DFT results

| Formula | Symmetry | Case | Method | Remark | Result |
|---|---|---|---|---|---|
| triclinic MnSc<sub>24</sub>Se<sub>24</sub>S<sub>23</sub> | P1 | - | DFT (r2SCAN) | the magnetic order is undecided | magnetization M 0.07 μB per atom |
| Hf2CN | R-3m | interstitial Co | OFR2 | - | binding energy E<sub>b</sub> of one inserted Co atom -5.23 eV; volume change on inserting one Co atom 14.7 Å³; ΔM<sub>tot</sub> of the cell on adding one Co atom 0.00 Bohr magnetons |
| orthorhombic LiCdVO<sub>4</sub> (lithium cadmium vanadate) | Cmcm | (010)-oriented surface | r²SCAN+U | - | surface energy γ 0.59 J/m2 |
| tetragonal Fe<sub>2</sub>RhB<sub>2</sub> | P4/mbm | - | DFT (r2SCAN) | the magnetic order is undecided | largest local moment 2.54 Bohr magnetons; magnetisation μ<sub>0M</sub> 1.39 T; absolute DOS spin polarization at E<sub>F</sub> 41 %; energy by which FM order is favored over the best competing order 2 meV per magnetic atom |
| orthorhombic Ta<sub>2</sub>Fe<sub>7</sub> | Fmmm | - | DFT (r2SCAN) | - | V/N 12.9 Å^3/atom |
| trigonal ScInIrO<sub>6</sub> | P321 | - | DFT (r2SCAN) | - | V/N 12.0 Å^3/atom |
| monoclinic GdSb<sub>2</sub>O<sub>4</sub>I | P2<sub>1</sub>/c | - | DFT (r2SCAN) | - | V/N 19.1 Å^3/atom |
| Sc2Se2S | C2/m | (131) surface | DFT (r2SCAN) | - | surface energy γ 0.50 J/m2 |
| AgAs₃₂Be₁₆Sn₁₅ | P4̄ | - | DFT (r2SCAN) | - | magnetization M 0.00 μB per atom |
| BaBeSiO4 | Cm | - | DFT (r2SCAN) | - | density ρ 4.14 g cm⁻³; energy above the convex hull of competing phases 9 meV per atom; crystal binding energy relative to isolated atoms 6.28 eV atom⁻¹ |
| cubic antiperovskite Ni<sub>3</sub>ZnN | - | - | DFT (r2SCAN) | - | density ρ 8.21 g cm⁻³; energy above the convex hull of competing phases -8 meV per atom; crystal binding energy relative to isolated atoms 4.22 eV atom⁻¹; density of states at the Fermi energy 0.48 per eV per atom |
| Mn15Ni16Ru | Fm-3m | - | DFT (r2SCAN) | - | magnetization M 2.28 μB per atom |